Simulation summary

Formula & System & Theory & Remark & Energy of the unreacted molecule adjacent to the bond vs. the isolated molecule and guest-free glass [eV] \\
\hline
amorphous CaMgSi2O6 & reaction Si-O + NH3 → Si-NH2 + H-O of one molecule with one Si-O bond, at one 1.68 Å bond picked as typical, with the attacked Si bonded to 4 O, and the leaving O to 2 Si and 1 Mg at angles of 96° and 126° to the bond & r2SCAN on r2SCAN+rVV10 geometries & not checked against measurements; a learned potential made the glass; other bonds change too; the search is unsure in glasses with a metal; includes a lasting rearrangement of the glass & 1.32 \\
fluorosilicate glass (SiOF) with 7% F (modelled as Si36F8O68) & reaction Si-O + H2S → Si-SH + H-O of one molecule with one Si-O bond, at one 1.63 Å bond picked for a low transition state, with the attacked Si bonded to 4 O, and the leaving O to 2 Si at an angle of 132° to the bond & r2SCAN on r2SCAN+rVV10 geometries & not checked against measurements; the glass is a bond-switching model & -0.18 \\
vitreous GeSe & reaction Ge-Ge + NH3 → Ge-NH2 + H-Ge of one molecule with one Ge-Ge bond, at one 2.5 Å bond picked for a low transition state, with the attacked Ge bonded to 4 Ge, and the leaving Ge to 3 Se and 1 Ge at angles of 92°, 93° and 148° to the bond & r2SCAN on r2SCAN+rVV10 geometries & not checked against measurements; a learned potential made the glass & 0.73 \\
densified amorphous SiO2 & reaction Si-O + HCl → Si-Cl + H-O of one molecule with one Si-O bond, at one 1.62 Å bond picked as typical, with the attacked Si bonded to 4 O, and the leaving O to 2 Si at an angle of 137° to the bond & r2SCAN+rVV10 & not checked against measurements; the glass is a bond-switching model & 1.33 \\
amorphous ZnSnO3 & reaction Zn-O + NH3 → Zn-NH2 + H-O of one molecule with one Zn-O bond, at one 1.91 Å bond picked as typical, with the attacked Zn bonded to 4 O, and the leaving O to 2 Zn and 1 Sn at angles of 103° and 117° to the bond & r2SCAN on r2SCAN+rVV10 geometries & not checked against measurements; a learned potential made the glass; other bonds change too; the search is unsure in glasses with a metal; includes a lasting rearrangement of the glass & 1.77 \\
vitreous Hf2Si2O5N2 & reaction Si-O + NH3 → Si-NH2 + H-O of one molecule with one Si-O bond, at one 1.61 Å bond picked for a low product, with the attacked Si bonded to 3 O and 1 N, and the leaving O to 1 Si and 1 Hf at an angle of 97° to the bond & rev-vdW-DF2 on r2SCAN+rVV10 geometries & not checked against measurements; a learned potential made the glass; other bonds change too; the search is unsure in glasses with a metal & -0.08 \\
vitreous As2Se3 & reaction Se-Se + H2 → Se-H + H-Se of one molecule with one Se-Se bond, at one 2.37 Å bond picked for a low product, with the attacked Se bonded to 1 Se and 1 As, and the leaving Se to 1 Se and 1 As at an angle of 97° to the bond & r2SCAN+rVV10 & not checked against measurements; a learned potential made the glass & 0.21 \\
Si32C16O48H32 model of organosilicate glass (SiCOH) in which one bridge in four is CH2 & reaction Si-O + CH3OH → Si-OCH3 + H-O of one molecule with one Si-O bond, attack at the Si of one SiO4 unit, 1.62 Å bond taken as typical, leaving O shared by 2 Si with a bridging angle of 128° & r2SCAN on r2SCAN+rVV10 geometries & not checked against measurements; the glass is a bond-switching model & -0.24 \\
vitreous Zn2SiO4 & reaction Si-O + NH3 → Si-NH2 + H-O of one molecule with one Si-O bond, for cleavage of one 1.65 Å bond chosen for its low final-state energy, with attack on Si bound to 4 O and the leaving O bridging 1 Si and 2 Zn at 119° and 123° to the cleaved bond & PBE0-D3(BJ) on r2SCAN+rVV10 geometries & not checked against measurements; a learned potential made the glass; other bonds change too; the search is unsure in glasses with a metal & 1.31 \\
methyl-terminated OSG (SiCOH) with Me/Si = 1.0 (Si22C22O33H66 cell) & reaction Si-CH3 + HBr → Si-Br + CH4 of one molecule with one Si-CH3 bond, d(Si–C) = 1.84 Å for a single typical bond, Si–O = 1.63, 1.63, 1.63 Å and Si–C = 1.84 Å at the attacked Si, leaving C bound to 3 H and 1 Si at 111°, 111°, 111° to the bond & PBE0-D3(BJ) on r2SCAN+rVV10 geometries & not checked against measurements; the glass is a bond-switching model & -0.14 \\
amorphous Si36O75H6 cell representing SiO2 with one OH per six silicon atoms & reaction Si-OH + H2S → Si-SH + H2O of one molecule with one Si-OH bond, at a representative 1.61 Å Si–O bond, with the attacked Si coordinated by 4 O, and the leaving O by 1 H and 1 Si at 120° to that bond & PBE0-D3(BJ) on r2SCAN+rVV10 geometries & not checked against measurements; the glass is a bond-switching model & -0.49 \\
SiOCN (amorphous, 11 at% H, model formula Si40O40N18C10H14) & reaction Si-O + CH3OH → Si-OCH3 + H-O of one molecule with one Si-O bond, one bond selected for low ETS, r = 1.63 Å, CN(attacked Si) = 4 O, CN(leaving O) = 2 Si, θ(Si–O–Si) = 156° & r2SCAN+rVV10 & not checked against measurements; the glass is a bond-switching model & -0.81 \\